With phonons at Γ and the response to a field (r²SCAN), we obtain for cubic Ba4Zn4Sn19 (I-43m) (temperature: 600, bands: hse06, carriers: holes, doping: 19) a static dielectric constant εs (AMSET input) of 42.7 and a polar phonon effective energy ħω_eff of 7 meV.

With phonons at Γ and the response to a field (r²SCAN+rVV10), we obtain for tetragonal Ag2CdGeTe4 (I-4) (temperature: 600, bands: hse06, carriers: electrons, doping: 19) a static dielectric constant εs (AMSET input) of 13.9 and a polar phonon effective energy ħω_eff of 16 meV.

Calculations on Tl2ZnSiTe4 (I-42m) (temperature: 600, bands: hse06, carriers: electrons, doping: 19) with phonons at Γ and the response to a field (r²SCAN+rVV10) yield a static dielectric constant εs (AMSET input) of 27.9 and a polar phonon effective energy ħω_eff of 9 meV.

With phonons at Γ and the response to a field (r²SCAN), we obtain for MgZn2P2 (P-3m1) (temperature: 600, bands: hse06, carriers: electrons, doping: 19) a static dielectric constant εs (AMSET input) of 25.5 and a polar phonon effective energy ħω_eff of 39 meV.

Calculations on orthorhombic NaSiB3 (Pnma) (temperature: 300, bands: hse06, carriers: electrons, doping: 19) with phonons at Γ and the response to a field (r²SCAN) yield a static dielectric constant εs (AMSET input) of 13.0 and a polar phonon effective energy ħω_eff of 27 meV.

Calculations on trigonal Pb3Te2Se (P-3m1) (temperature: 900, bands: hse06, carriers: electrons, doping: 19) with phonons at Γ and the response to a field (r²SCAN+rVV10) yield a static dielectric constant εs (AMSET input) of 248.9 and a polar phonon effective energy ħω_eff of 16 meV.

Calculations on tetragonal CuAu3Ga3AlTe8 (P-4) (temperature: 600, bands: hse06, carriers: holes, doping: 19) with phonons at Γ and the response to a field (r²SCAN+rVV10) yield a static dielectric constant εs (AMSET input) of 16.2 and a polar phonon effective energy ħω_eff of 14 meV.

Calculations on tetragonal Ag2CdSiTe4 (I-42m) (temperature: 300, bands: hse06, carriers: holes, doping: 19) with phonons at Γ and the response to a field (r²SCAN+rVV10) yield a static dielectric constant εs (AMSET input) of 11.7 and a polar phonon effective energy ħω_eff of 18 meV.

With phonons at Γ and the response to a field (r²SCAN), we obtain for hexagonal CaMg4SnBi2 (P63/mmc) a static dielectric constant εs (AMSET input) of 19.5 and a polar phonon effective energy ħω_eff of 24 meV.

Calculations on cubic TlLaSe2 (Fd-3m) (temperature: 600, bands: hse06, carriers: holes, doping: 19) with phonons at Γ and the response to a field (r²SCAN+rVV10) yield a static dielectric constant εs (AMSET input) of 19.2 and a polar phonon effective energy ħω_eff of 20 meV.

Calculations on monoclinic Te5S (C2) (temperature: 600, bands: hse06, carriers: electrons, doping: 19) with phonons at Γ and the response to a field (r²SCAN+rVV10) yield a static dielectric constant εs (AMSET input) of 30.1 and a polar phonon effective energy ħω_eff of 14 meV.

Calculations on rhombohedral SiAsTe3 (R-3) (temperature: 600, bands: hse06, carriers: holes, doping: 19) with phonons at Γ and the response to a field (r²SCAN+rVV10) yield a static dielectric constant εs (AMSET input) of 47.0 and a polar phonon effective energy ħω_eff of 18 meV.